Compound; Symmetry; Case; Theory; Remark; Result; measured
scheelite WCaO4 (001) surface; -; d_slab = 5.8 Å; DFT (PBE); -; computed band gap 4.2 eV; -
rhombohedral TaHfC2; R-3m, No. 166; -; DFT (PBE); -; "lattice constant a 3.217 Å; lattice constant c 15.83 Å; density 13.47 g/cm³; mean distance to the nearest neighbour 2.264 Å; shortest distance between two atoms 2.249 Å"; Ta0.5Hf0.5C (alloy, rock salt, Fm-3m): density 13.6 g/cm³ (X-ray diffraction)
monoclinic SiGe2N4; P21/m, No. 11; neutral silicon vacancy, 28-atom cell, chemical potentials of the pure elements; DFT (PBEsol); -; defect formation energy 11.8 eV; -
1T-HfS2; -; scandium-on-hafnium substitution, +3% biaxial strain in the (0001) plane, 1/9 doping; DFT-LDA; doubtful: it includes the strain energy of another functional's geometry; substitution energy 0.2 eV; -
PbCdPF; P4/nmm; neutral Pb vacancy, 32-atom cell, from the pure elements; DFT-LDA; doubtful: it includes the strain energy of another functional's geometry; defect formation energy 2.0 eV; -
CoFe; Cmme; (010) surface, 4.0 Å film; revPBE; doubtful: it includes the strain energy of another functional's geometry; surface energy 2.3 J/m²; -
monoclinic PdCoSi2; P21/m, No. 11; -; DFT (PBE); -; energy of formation -0.5 eV per atom; -
GaAl5P6; Pm; Se substituting for P (site 6 of 6), 1 in 12; MS2; -; "computed widest gap near the Fermi level 1.693 eV; computed gap between filled and empty levels 0.000 eV"; -
triclinic Al3P2As; P1, No. 1; -; r2SCAN meta-GGA; -; "computed widest gap near the Fermi level 1.764 eV; computed gap between filled and empty levels 1.764 eV"; -
monoclinic NbTa5C3; Cm, No. 8; -; MACE-MPA-0 (machine-learned potential); -; bulk modulus 286 GPa; -
Ba2TiO4; I4/mmm; (001) surface, 13.5 Å film; HSE06 hybrid DFT; -; electron affinity 1.0 eV; -
trigonal ZnHgSe2 (11-20) surface; P3m1, No. 156; d_slab = 8.3 Å; LAK; -; electron affinity 4.2 eV; -
hexagonal AlNb6SiC4; P-6m2, No. 187; neutral aluminum vacancy, 48-atom supercell; r2SCAN meta-GGA; -; density of states within about 0.4 eV of the Fermi level 0.377 states/eV per atom; -
GeSi2; C2/c; (001) surface, 16.2 Å film, hydrogen-capped; HSE06@PBE; -; computed smallest direct gap 1.298 eV; -
Pd5Ni; P-3m1; Li substituting for Pd (site 1 of 3), 1 in 20; DFT (PBE); -; "lattice constant a 2.757 Å; lattice constant c 13.31 Å; mean distance from the doped site to its 12 nearest neighbours 2.770 Å; change in volume per atom -0.780 %"; -
hexagonal CdSe (10-10) surface; -; d_slab = 11.2 Å; DFT (PBEsol); -; ionization potential 5.7 eV; CdSe (P63mc): ionisation energy 6.65 eV
trigonal GaInBAs3 (11-20) surface; P3m1, No. 156; d_slab = 5.9 Å; DFT (PBE); -; computed band gap 0.2 eV; -
SnSiC2; P63mc; (10-10) surface, 5.8 Å film; DFT (PBE); -; ionization potential 4.7 eV; -
rhombohedral Ta4ZrC5; R-3m, No. 166; tungsten-on-tantalum substitution (site 2 of 2), W doping level: 25%; DFT (PBE); -; density of states within about 0.4 eV of the Fermi level 0.337 states/eV per atom; -
CdP2; Pna21; neutral P interstitial, 24-atom cell; DFT (PBE); doubtful; "net spin moment of the cell 0.332 μB; largest spin moment on one atom 0.060 μB"; -
orthorhombic VTaP2 (100) surface; Imm2, No. 44; d_slab = 8.1 Å; PET-OMat-S (machine-learned potential); -; surface energy 2.6 J/m²; -
trigonal SnZrS3Se; P3m1, No. 156; antimony-on-selenium substitution, 1 of 4 replaced; DFT-LDA; doubtful: it includes the strain energy of another functional's geometry; substitution energy 1.5 eV; -
hexagonal Ni3Cu2La; P6/mmm, No. 191; -; optB86b-vdW; -; "density of states within about 0.4 eV of the Fermi level 0.640 states/eV per atom; energy of mixing from LaNi5 and LaCu5 in the P6/mmm structure -33.60 meV/atom"; -
Sn2TiZrS8; -; two-dimensional crystal; DFT (PBE); doubtful: the gap is so narrow that the bands may be crossed or inverted; computed band gap 0.1 eV; -